Calculated properties

At the DFT-r2SCAN level, O_{i}-S_{Ge} in diamond-cubic Ge (at the experimental lattice parameters, charge state +2) shows a Bader charge on a single Ge atom at 1.6 Å from the defect centre of 0.82 e, a 2-atom average of the Ge net atomic charge (Bader) at 2.8 Å from the defect center of 0.22 e, a Bader charge on a single Ge atom at 3.2 Å from the defect centre of 0.55 e, a Bader charge on a single Ge atom at 3.5 Å from the defect centre of -0.01 e, an average Bader charge of 3 Ge atoms 3.6 Å from the defect center (lower-valued of 2 types at that distance) of 0.01 e and a q_Bader(Ge) for one atom 3.6 Å from the defect center (higher of 2 distinct values at this distance) of 0.24 e.

At the r2SCAN+rVV10 level, the reaction GeH4 → GeH3* + H* (opening one of the surface's Si-Si bonds) on Si(110), with one H on each top Si atom (1.25 nm² cell) (remark: this method missed its lab check on barriers) shows an activation energy Ea referenced to the adsorbed state of 2.51 eV and a transition-state energy relative to the separated reactants of 2.36 eV.

At the r2SCAN+rVV10 level, one triplet O2 molecule in hydrogenated amorphous silicon, with 10% H (modelled as H12Si108) (at one cell's lowest site, centred 2.51 Å from the nearest atom of the undisturbed glass, closest contact O to H 2.53 Å, at rest) (remark: a learned potential made the glass; the search can miss sites where the gas takes an electron or reacts; for the intact gas, which may also react with the glass; another electronic state may be lower) shows a highest harmonic normal-mode frequency of the gas species with the glass network fixed of 1550 1/cm, a 2nd highest harmonic normal-mode frequency of the gas species with the glass network fixed of 110 1/cm, a 3rd highest harmonic normal-mode frequency of the gas species with the glass network fixed of 100 1/cm, a 4th highest harmonic vibrational wavenumber of the guest in the rigid glass of 80 1/cm, a 5th highest harmonic vibrational wavenumber of the guest in the rigid glass of 70 1/cm and a 6th highest harmonic vibrational wavenumber of the guest in the rigid glass of 50 1/cm.

According to r2SCAN + SOC + Boltzmann transport with a constant mean free path, monoclinic AuAl [P2_1/m] (structure optimized with r2SCAN, axes chosen so that c > a > b) (remark: not checked against measurements) has an orbital magnetoresistance with the field perpendicular to the current (three-axis average, field × mean free path = 100 T nm) of 2.0 %, an orbital magnetoresistance with the field perpendicular to the current (three-axis average, field × mean free path = 1000 T nm) of 46 %, an orbital magnetoresistance with field parallel to current (average of three axes, B times mean free path = 100 T nm) of 0.65 % and an orbital magnetoresistance with field parallel to current (average of three axes, B times mean free path = 1000 T nm) of 14 %.

At the PBE0-D3(BJ)//ωB97X-D3(BJ) level, the gas-phase ion-pair formation e⁻ + SiF3(NEt2) → SiF2(NEt2)⁺ + F⁻ + e⁻ (remark: not checked against measurements) shows a thermodynamic threshold (T = 0 K) of 10.51 eV.

According to DFT-HSE06, L12 LaPb3 [Pm-3m] (r2SCAN-optimized geometry) has a specific Sharvin conductance, (001) plane of 0.712 ×10¹⁵ S/m², a specific Sharvin conductance, (110) plane of 0.696 ×10¹⁵ S/m² and a specific Sharvin conductance, (111) plane of 0.687 ×10¹⁵ S/m².

At the DFT-r2SCAN level, N on Si's site in zinc-blende SiGe [F-43m] (an ordered alloy, charge -1) (remark: such values missed their lab check; metastable, as the same atoms form a lower defect; one k-point can split like atoms by about 0.3 eV) shows a Ge 2p ΔBE (initial state, defective minus perfect crystal, 2-atom average at 1.9 Å from the defect center) of 0.29 eV, an initial-state shift in Ge 2p core-electron binding energy (ΔCEBE) from its perfect-crystal value, for a single atom 2.0 Å from the defect center of 0.29 eV, an initial-state shift in Ge 2p core-electron binding energy (ΔCEBE) from its perfect-crystal value, for a single atom 3.1 Å from the defect center of -1.07 eV and a Ge 2p ΔBE (initial state, defective minus perfect crystal, 2-atom average at 3.9 Å from the defect center) of -0.25 eV.

According to B3LYP-D4/C-PCM, Zr–N bond cleavage in ZrF3-NHZr(OH)3 (a cluster model of an oxidized zirconium nitride surface) by HCl in aqueous solution (via initial addition of the incoming ligand to the metal, 1 M etchant as a preformed complex, 3 added explicit waters) (remark: this method missed its lab check; the metal has fewer neighbors than in many solids, so may react far more easily than its film; the metal may hold too few waters; ωB97M-V's barriers on metals are below measured ones; forms with a further bridge, which can be much lower, were left out) has a Gibbs free energy increase at 25 °C between the two points that define the ωB97M-V barrier of 60.7 kJ/mol.

At the r2SCAN+rVV10 level, hexagonal wurtzite AlN containing indium on 16.7% of cation sites, arranged as whole columns along [0001] (Al40In8N48 cell at zero stress, uniform ferroelectric switching through the h-BN-like structure) shows a mean anion displacement relative to the cations of 1.205 Å and an effective charge per anion over the polarisation reversal path of -2.97 e.

At the optB88-vdW//rev-vdW-DF2 level, splitting of BH2OC(CH3)(CHC(CH3)(O))* on Cu(111) into co-product adsorbates acetylacetonate (acac*) and BH2* (acac: acetylacetonate) (remark: not checked against measurements) shows a reaction energy for separately adsorbed reactants and products of 0.83 eV.

According to DFT-r2SCAN, an In atom (bonded to 5 O; 3.50 Å from the defect) at interstitial H (charge -1; as a hydroxyl; nearest metals Ga at 2.5 Å, In at 2.6 Å, Ga at 2.8 Å, In at 3.2 Å and In at 3.3 Å) in amorphous In-Ga oxide (In:Ga = 1:1) (remark: such values missed their lab check, which had only other elements; a learned potential made the glass; metals trap two of the electrons, and in HSE06 such forms are almost never as stable as charge +1) has a C_Q (e²qQ/h) of ¹¹⁵In of -160 MHz and an EFG tensor asymmetry of 0.84.

At the r2SCAN+rVV10 level, the SiH2Cl2 adsorption complex on an isolated two-dimensional WS2 single layer (molecular adsorption, coverage 0.72 nm⁻²) (remark: not checked against measurements) shows an adsorption energy (negative if bound) of -0.32 eV.

At the DFT (LDA) level, a 3-layer stack of MoS2 in AbA BcB CbC stacking (sites lettered from the bottom, anions in capitals) (remark: not checked against measurements; the LDA lacks long-range dispersion) shows a layer-layer binding energy per vdW interface of 12.84 meV/Å^2.

According to DD-r2SCAN, O_{N}-F_{O} in sinoite (Si2N2O) (lowest-energy structure taken separately for each charge) (remark: not checked against measurements) has a relaxation volume ΔV_rel of the -2 charge state, Fermi energy at the valence band edge of 5.2 Å³, a ΔV_rel (q = -2, EF = EC) of -15.1 Å³, a slope of defect formation energy vs. (001) biaxial tensile strain, charge state -2, Fermi level at VBM of 22 meV/% and a dE_f/dε (uniaxial stress ∥ [100], tensile ε > 0, q = -2, EF = E_VBM) of -130 meV/%.

According to DFT-PBEsol, C interstitial at the coincidence-site-lattice interface between B20 CoSi(001) and Ti-terminated TiN(111) (one solute per 1.15 nm² of interface, lattice-matched at 6:15 surface cells with a 0° twist, mismatch strain of 1.5% and -2.4% taken up by TiN) (remark: the same calculation in r2SCAN missed its lab check; an idealized interface, with no sites tried inside the TiN; the interface was relaxed in a higher electronic state; the conductor would break within itself first) has a change in Griffith work of interfacial separation per solute atom (Rice-Wang, negative if embrittling), solute on the CoSi fracture surface of 1.36 eV.

According to DD-r2SCAN, the point defect Pd_{Si} in β-Si3N4 (total magnetic moment 1 μB for q = +1 and 2 μB for q = 0) (remark: the spin is unsure; such barriers missed their lab check, and real ones can be far lower) has a ΔEb for hole capture, q = 0 (classical, from potential energy curves along the configuration coordinate) of 0.02 eV and a Marcus barrier height for hole trapping at the defect with charge 0 of 0.01 eV.

At the HSE06 on r2SCAN geometries level, an O atom (bonded to 1 In, 1 Ga and 1 Zn at 1.82 to 2.04 Å) in In-Ga-Zn oxide (amorphous, 1:1:2 metal atomic ratio) (defect-free quenched configuration #5) (remark: such values missed their lab check; a learned potential made the glass) shows a C_Q(¹⁷O) of 5.57 MHz.

According to DD-PBE0 on r2SCAN geometries, copper interstitial in amorphous HfAl2O5 (mean of per-cell minimum-energy sites) (remark: not checked against measurements; a learned potential made the glass) has a charge-state transition level (+2/+1) referenced to the VBM of 2.99 eV.

According to PBEsol on rescaled r2SCAN geometries, a free-standing 1.16 nm thick (110) film of cubic Ag [Fm-3m] (8 monolayers) has an electronic density of states at the Fermi energy, N(EF) of 0.302 states/(eV atom).

According to LAK on r2SCAN geometries, an O atom (bonded to 1 Ga and 2 Zn; 2.69 Å from the defect) at an O vacancy holding one H (charge +1; as H on metal; the missing O was bonded to 2 In and 1 Ga; nearest metals Ga at 1.9 Å, In at 2.4 Å, In at 2.9 Å, Zn at 3.3 Å and Zn at 4.0 Å) in amorphous InGaZnO4 of low density (4.75 g/cm³) (remark: such values missed their lab check; a learned potential made the glass) has a C_Q(¹⁷O) of -3.89 MHz.

According to HSE06 ΔSCF on r2SCAN+rVV10 geometries, an O atom (in Cl3HHfLaO2; bonded to H and La; accepting an H bond from O) of the adsorbed product of the step La-O-H* + HfCl4 → La-O-HfCl3* + HCl (earlier: LaCp3 binds at O-H and loses Cp as CpH, then H2O replaces the grafted group's Cp with OH, releasing CpH (twice)) on α-cristobalite SiO2(101) with 4.9 single silanols per nm² (coverage 0.61 per nm²) (remark: its lab check passed, but had no case like this; the product may have lower forms) has an EB(O 1s) (adsorbate-free surface E_vac = 0, calibrated to one experimental line) of 536.33 eV and an O 1s core-level shift with respect to the substrate line of -1.62 eV.

At the transition-state theory on optB88-vdW//r2SCAN+rVV10 level, the reaction Mo(NtBu)2(NMe2)2 → Mo(NtBu)2(NMe2)* + NMe2* (Mo(NtBu)2(NMe2)2 = bis(tert-butylimido)bis(dimethylamido)molybdenum) at a full inhibitor layer of acetylacetone (enol) (bound by Hacac → C5H7O2* + ½ H2; 3.3 per nm²), less one molecule per cell, on clean molybdenum (110) surface (1.54 nm² surface unit cell, gas-phase pressure of 10 Pa) (remark: not checked against measurements; a product has no bond to the surface, and might desorb; the product can fall back, so it assumes a further step that takes 1 s; with estimated vibrations) shows a log10 of the net turnover frequency in s⁻¹ at 150 °C, neglecting competing reactions of -15.2, a log10 of the net turnover frequency in s⁻¹ at 250 °C, neglecting competing reactions of -14.1 and a log10 of the net turnover frequency in s⁻¹ at 350 °C, neglecting competing reactions of -14.7.

According to harmonic transition-state theory on rev-vdW-DF2, CH2C(CH2)NCHC* dissociation to CH2C(CH2)N* + CHC* on NiSi2(111)-Si (remark: this method missed its lab check on barriers) has a decadic logarithm of the forward rate coefficient in s⁻¹ at 200 °C of -0.8, a decadic logarithm of the forward rate coefficient in s⁻¹ at 300 °C of 1.8, a decadic logarithm of the forward rate coefficient in s⁻¹ at 400 °C of 3.7 and a 300 °C reverse rate constant per site at unit coverages, log10(k/s⁻¹) of 4.9.

According to RPBE, 4-atom Ni nucleus on a Co(0001) substrate (lowest total energy among the structures sampled, no cluster-surface reaction) (remark: the same calculation in r2SCAN+rVV10 missed its lab check) has an average adatom–adatom binding energy per atom of the cluster, isolated-adatom reference (positive = attractive) of 0.33 eV, an E_(N−1) + E1 − EN (adsorbed clusters and isolated adatom) of 0.50 eV, an E_f/atom, referenced to the bulk metal of 0.53 eV, a binding energy per atom relative to free atoms (positive = bound) of 3.60 eV and a ΔE of fission into supported clusters of size 2 and 2 of 0.76 eV.

According to PBEsol (partly with r2SCAN force constants) + T-matrix and Boltzmann transport, a vacancy on O's site in corundum (Al2O3) (defect charge q = 0, orientation-averaged) (remark: the same calculation in r2SCAN missed its lab check; a lower structure may have been missed; this charge state may not be the stable one) has a κ_lat(300 K) at a defect concentration of 1×10¹⁷ cm⁻³ of 36.5 W/m·K, a kL (300 K, defect conc. 1e18 cm⁻³) of 36.4 W/m·K, a κ_lat(300 K) at a defect concentration of 1×10¹⁹ cm⁻³ of 36.0 W/m·K, a phonon thermal conductivity at 300 K and a defect density of 1 × 10²⁰ cm⁻³ of 32.7 W/m·K and a κL at 300 K with 1 × 10²¹ defects/cm³ of 21.6 W/m·K.

According to DFT-HSE06, the point defect F_{O} in rutile (TiO2) (charge 0, spin 1/2, about Cs symmetry, nucleus: O with 3 Ti at 1.88 to 2.02 Å, 2.02 Å from the atom with the most spin) has a ¹⁷O isotropic hyperfine coupling constant of 7.06 MHz, an anisotropic ¹⁷O hyperfine coupling constant b (A∥ = a + 2b) of -3.31 MHz, an atomic spin population (Voronoi partitioning) of 0.016 electrons, a Ns↑ − Ns↓ in the atom's PAW sphere of -0.001 electrons and a site-projected net spin of p character (PAW sphere) of -0.010 electrons.

According to DFT-PBEsol, D022 Al3Ta has a unit-cell parameter a of 3.828 Å and a length of lattice vector c of 8.500 Å. In the lab, it shows a = 3.84 Å (tI8).

At the PBE0-D3(BJ) level, gaseous SiMe3(OSiH3) shows an electric dipole moment of 1.06 D, a HOMO level of -8.12 eV, a theoretical HOMO–LUMO gap of 7.81 eV, a ZPE of 368.9 kJ/mol, a standard molar entropy at 298 K of 426 J/(mol K) and a calculated harmonic wavenumber of the strongest IR absorption band of 1091 1/cm.

At the DFT-PBEsol level, orthorhombic Pca2_1 HfO2 with La and Ce on 6.25% and 3.12% of the cation sites and compensating V_O on 1.56% of the O sites (zero pressure, one Hf29La2CeO63 SQS) (remark: not checked against measurements) shows an isotropic aggregate bulk modulus, (KV + KR)/2 of 203 GPa and a GH of 98 GPa.

According to RPBE//rev-vdW-DF2, cleavage of hydrogen from surface-bound CH2NH2, with CH2NH and H both staying adsorbed, on tetragonal WSi2(112) terminated by silicon (remark: not checked against measurements) has a reaction energy for separately adsorbed reactants and products of -0.23 eV.

At the scalar-relativistic r2SCAN level, an isolated pair of neutral Al and Nb atoms (lowest electronic state found, spin-unrestricted) shows a number of unpaired electrons (nα − nβ) at r = 1.8 Å of 2, a number of unpaired electrons (nα − nβ) at r = 2 Å of 6, a number of unpaired electrons (nα − nβ) at r = 2.2 Å of 6 and a number of unpaired electrons (nα − nβ) at r = 2.4 Å of 6.

According to r2SCAN+rVV10, the (0001) surface of ruthenium with a quarter monolayer of oxygen in a (2×2) array of hcp hollows, following uptake of 4.0 fluorine atoms per square nanometer (lateral cell area of 1.01 nm²) has a back-bond scission count per cell of 0.0.